Calculated properties

Task: estimate the HISS result for ordered Mg0.5Cd0.5Se (P-4m2, #115) ((100) biaxial strain, ε = +0.75%).
Answer: calculated minimum direct band gap 2.671 eV

Task: estimate the PBEsol result for Ta2CB (P-6m2, #187).
Answer: electronic DOS in a window of about ±0.2 eV centered on the Fermi energy 0.265 states/eV per atom, average Fermi velocity 5.876 10⁵ m/s, Drude ħω_p (rms average over x, y and z) 4.426 eV, Drude ħω_p (ab-plane component) 3.277 eV, intraband plasma energy for polarisation parallel to the c axis 6.107 eV and bulk resistivity × MFP, directional mean 17.59 10⁻¹⁶ Ω m²